{"compound": "IrSi3P2", "space_group": "P1", "method": "r²SCAN", "remark": "signs depend on the cell's orientation", "piezoelectric strain coefficient (d21) [pC/N]": 0.5, "piezoelectric strain coefficient (d22) [pC/N]": -0.1, "piezoelectric strain coefficient (d23) [pC/N]": 0.0, "piezoelectric strain coefficient (d24) [pC/N]": 0.1, "piezoelectric strain coefficient (d25) [pC/N]": -0.2, "piezoelectric strain coefficient (d26) [pC/N]": -0.2}
{"compound": "Cd2TeSe", "space_group": "I-42d", "method": "r²SCAN+rVV10 and r²SCAN", "remark": "signs depend on the cell's orientation", "piezoelectric strain coefficient (d14) [pC/N]": -7.3, "piezoelectric strain coefficient (d36) [pC/N]": -6.8}
{"compound": "ordered Mg₀.₅Zn₀.₅Se", "space_group": "Pmn2₁", "method": "r²SCAN+rVV10 and r²SCAN", "remark": "signs depend on the cell's orientation", "piezoelectric strain coefficient (d15) [pC/N]": -5.4, "piezoelectric strain coefficient (d24) [pC/N]": 4.9, "piezoelectric strain coefficient (d31) [pC/N]": -1.7, "piezoelectric strain coefficient (d32) [pC/N]": 2.8, "piezoelectric strain coefficient (d33) [pC/N]": -1.1}
{"compound": "Al₂Se₃", "space_group": "Cc", "method": "r²SCAN", "remark": "signs depend on the cell's orientation", "piezoelectric strain coefficient (d11) [pC/N]": 2.7, "piezoelectric strain coefficient (d12) [pC/N]": 0.5, "piezoelectric strain coefficient (d13) [pC/N]": -0.4, "piezoelectric strain coefficient (d15) [pC/N]": 3.6, "piezoelectric strain coefficient (d24) [pC/N]": 4.3, "piezoelectric strain coefficient (d26) [pC/N]": 1.3}
{"compound": "La₃CdAlS₇", "space_group": "P6₃", "method": "r²SCAN", "remark": "signs depend on the cell's orientation", "piezoelectric strain coefficient (d14) [pC/N]": -0.2, "piezoelectric strain coefficient (d15) [pC/N]": 2.5, "piezoelectric strain coefficient (d31) [pC/N]": 18.4, "piezoelectric strain coefficient (d33) [pC/N]": -53.8}
{"compound": "Co₃CrSe₄", "space_group": "P4̄3m", "method": "r²SCAN+U and HSE06", "remark": "signs depend on the cell's orientation", "piezoelectric strain coefficient (d31) [pC/N]": -2.0, "piezoelectric strain coefficient (d32) [pC/N]": 3.4, "piezoelectric strain coefficient (d33) [pC/N]": 2.2, "piezoelectric strain coefficient (d35) [pC/N]": 13.6}
{"compound": "Co3TeO6", "space_group": "R3", "method": "r²SCAN+U and HSE06", "remark": "signs depend on the cell's orientation", "piezoelectric strain coefficient (d11) [pC/N]": -1.6, "piezoelectric strain coefficient (d14) [pC/N]": 1.4, "piezoelectric strain coefficient (d15) [pC/N]": 2.4, "piezoelectric strain coefficient (d22) [pC/N]": 0.3, "piezoelectric strain coefficient (d31) [pC/N]": -0.3, "piezoelectric strain coefficient (d33) [pC/N]": 2.1}
{"compound": "ordered Mg₀.₅Hg₀.₅S", "space_group": "R3m", "method": "r²SCAN", "remark": "signs depend on the cell's orientation", "piezoelectric strain coefficient (d15) [pC/N]": 3.1, "piezoelectric strain coefficient (d22) [pC/N]": 9.8, "piezoelectric strain coefficient (d31) [pC/N]": 4.3, "piezoelectric strain coefficient (d33) [pC/N]": -8.9}
{"compound": "Cu₂HgSiTeS₃", "space_group": "Cm", "method": "r²SCAN", "remark": "signs depend on the cell's orientation", "piezoelectric strain coefficient (d31) [pC/N]": 1.1, "piezoelectric strain coefficient (d32) [pC/N]": 1.7, "piezoelectric strain coefficient (d33) [pC/N]": -0.9, "piezoelectric strain coefficient (d35) [pC/N]": 0.5}
{"compound": "Zr2Ni2InBi", "space_group": "I-42d", "method": "r²SCAN", "remark": "signs depend on the cell's orientation", "piezoelectric strain coefficient (d14) [pC/N]": 3.8, "piezoelectric strain coefficient (d36) [pC/N]": 3.8}
{"compound": "Ti2RuPdSb2", "space_group": "I-42d", "method": "r²SCAN", "remark": "signs depend on the cell's orientation", "piezoelectric strain coefficient (d14) [pC/N]": 15.8, "piezoelectric strain coefficient (d36) [pC/N]": 19.5}
{"compound": "Al8SiO14", "space_group": "Pmc21", "method": "r²SCAN", "remark": "signs depend on the cell's orientation", "piezoelectric strain coefficient (d15) [pC/N]": -2.4, "piezoelectric strain coefficient (d24) [pC/N]": 1.4, "piezoelectric strain coefficient (d31) [pC/N]": -0.4, "piezoelectric strain coefficient (d32) [pC/N]": 0.2, "piezoelectric strain coefficient (d33) [pC/N]": 0.0}
{"compound": "SnO", "space_group": "P2₁2₁2₁", "method": "r²SCAN", "remark": "signs depend on the cell's orientation", "piezoelectric strain coefficient (d14) [pC/N]": -9.0, "piezoelectric strain coefficient (d25) [pC/N]": -43.6, "piezoelectric strain coefficient (d36) [pC/N]": -4.3}
{"compound": "BaAl₄O₇", "space_group": "Pmn2₁", "method": "r²SCAN", "remark": "signs depend on the cell's orientation", "piezoelectric strain coefficient (d15) [pC/N]": 3.5, "piezoelectric strain coefficient (d24) [pC/N]": 11.1, "piezoelectric strain coefficient (d31) [pC/N]": 1.7, "piezoelectric strain coefficient (d32) [pC/N]": -0.1, "piezoelectric strain coefficient (d33) [pC/N]": 16.4}
{"compound": "Li3VO4·8H2O", "space_group": "P1", "method": "r²SCAN+rVV10 and r²SCAN", "remark": "signs depend on the cell's orientation", "piezoelectric strain coefficient (d31) [pC/N]": -0.1, "piezoelectric strain coefficient (d32) [pC/N]": 0.5, "piezoelectric strain coefficient (d33) [pC/N]": -1.2, "piezoelectric strain coefficient (d34) [pC/N]": -4.6, "piezoelectric strain coefficient (d35) [pC/N]": 5.4, "piezoelectric strain coefficient (d36) [pC/N]": 0.5}
{"compound": "Sr₃LaMn₂W₂O₁₂", "space_group": "P1", "method": "r²SCAN+U and HSE06", "remark": "signs depend on the cell's orientation", "piezoelectric strain coefficient (d11) [pC/N]": -0.5, "piezoelectric strain coefficient (d12) [pC/N]": 0.9, "piezoelectric strain coefficient (d13) [pC/N]": -0.2, "piezoelectric strain coefficient (d14) [pC/N]": -1.5, "piezoelectric strain coefficient (d15) [pC/N]": -0.9, "piezoelectric strain coefficient (d16) [pC/N]": -3.7}
{"compound": "Ag₂InAsS₄", "space_group": "P1", "method": "r²SCAN", "remark": "signs depend on the cell's orientation", "piezoelectric strain coefficient (d31) [pC/N]": 39.3, "piezoelectric strain coefficient (d32) [pC/N]": -34.8, "piezoelectric strain coefficient (d33) [pC/N]": -3.4, "piezoelectric strain coefficient (d34) [pC/N]": 49.1, "piezoelectric strain coefficient (d35) [pC/N]": 80.8, "piezoelectric strain coefficient (d36) [pC/N]": 29.1}
{"compound": "MgGaAlTe₂Se₂", "space_group": "C2", "method": "r²SCAN+rVV10 and r²SCAN", "remark": "signs depend on the cell's orientation", "piezoelectric strain coefficient (d34) [pC/N]": -2.8, "piezoelectric strain coefficient (d36) [pC/N]": 0.6}
{"compound": "tetragonal AgGaS₂", "method": "r²SCAN", "remark": "signs depend on the cell's orientation", "piezoelectric strain coefficient (d14) [pC/N]": 13.2, "piezoelectric strain coefficient (d36) [pC/N]": 3.6}
{"compound": "La₃Mo₂O₁₀", "space_group": "P1", "method": "r²SCAN+U and HSE06", "remark": "signs depend on the cell's orientation", "piezoelectric strain coefficient (d31) [pC/N]": -2.8, "piezoelectric strain coefficient (d32) [pC/N]": -0.4, "piezoelectric strain coefficient (d33) [pC/N]": 2.1, "piezoelectric strain coefficient (d34) [pC/N]": 7.0, "piezoelectric strain coefficient (d35) [pC/N]": -5.3, "piezoelectric strain coefficient (d36) [pC/N]": 5.7}
{"compound": "La₃CuGeS₇", "space_group": "P6₃", "method": "r²SCAN", "remark": "signs depend on the cell's orientation", "piezoelectric strain coefficient (d14) [pC/N]": -1.1, "piezoelectric strain coefficient (d15) [pC/N]": -5.6, "piezoelectric strain coefficient (d31) [pC/N]": -7.1, "piezoelectric strain coefficient (d33) [pC/N]": 14.1}
{"compound": "Zn2MnTe3", "space_group": "Cc", "method": "r²SCAN+rVV10 and PBEsol+U", "remark": "signs depend on the cell's orientation", "piezoelectric strain coefficient (d11) [pC/N]": 0.4, "piezoelectric strain coefficient (d12) [pC/N]": -0.4, "piezoelectric strain coefficient (d13) [pC/N]": -0.1, "piezoelectric strain coefficient (d15) [pC/N]": 1.1, "piezoelectric strain coefficient (d24) [pC/N]": 1.6, "piezoelectric strain coefficient (d26) [pC/N]": -0.8}
{"compound": "GeS₂", "space_group": "I4̄2d", "method": "r²SCAN", "remark": "signs depend on the cell's orientation", "piezoelectric strain coefficient (d14) [pC/N]": -0.1, "piezoelectric strain coefficient (d36) [pC/N]": 12.2}
{"compound": "Mg₂ScTaO₆", "space_group": "R3", "method": "r²SCAN", "remark": "signs depend on the cell's orientation", "piezoelectric strain coefficient (d11) [pC/N]": -0.4, "piezoelectric strain coefficient (d14) [pC/N]": 2.2, "piezoelectric strain coefficient (d15) [pC/N]": 9.1, "piezoelectric strain coefficient (d22) [pC/N]": 2.6, "piezoelectric strain coefficient (d31) [pC/N]": -1.1, "piezoelectric strain coefficient (d33) [pC/N]": 1.9}